Calculated properties

Formula  Space group  System  Theory  Remark  Result  measured
AlSc₃In₂N₆  Cm  -  PET-OMat-S (machine-learned potential)  -  formation energy -1.03 eV atom⁻¹  -
Li2Ga  Cmcm  (010) surface, 9.4 Å film  PBEsol+D3(BJ)  doubtful  density of electronic states g(E) within roughly 0.2 eV on either side of the Fermi level 0.428 states/eV per atom  -
ReCoSr₂O₆ (100) surface  I4/m  11.2 Å film  DFT-PBE  not the ground state  maximum local spin moment 2.232 μB  -
Ti4Si3Ge  P2/m  neutral Si vacancy (site 2 of 3), 32-atom cell  DFT-PBEsol  -  mean outward displacement of first-shell atoms from the defect site -0.022 Å; largest host-atom relaxation distance 0.077 Å  -
In₂O₃ (100) surface  Pbcn  16.0 Å film  DFT-PBEsol  -  mean distance to the closest neighbouring atom 2.122 Å; slab thickness between the outermost nuclei 14.30 Å; shortest interatomic distance d_min 2.067 Å  -
IrRu  R3̄m  neutral ruthenium-on-iridium antisite, 32-atom cell, Ru-rich  DFT-PBE  -  energy of formation 0.09 eV  -
Sc₂GeSiO₇  Cm  -  DFT-r2SCAN  -  bulk modulus B0 158 GPa  -
InSb  -  -  DFT-HSE06  -  theoretical electronic band gap 0.22 eV  band gap 0.17 eV (zincblende, 300 K)